Calculated properties

Calculations on tricarbonyl(trimethylenemethane)ruthenium adsorbed on a full inhibitor layer of isopropanol (bound by iPrOH → C3H7O* + ½ H2; 5.0 per nm²) on clean (100)-oriented TiN surface (1.78 nm² periodic slab model) with r2SCAN+rVV10 (remark: not checked against measurements) yield an adsorption energy for molecular (undissociated) adsorption, negative if favorable of -0.47 eV.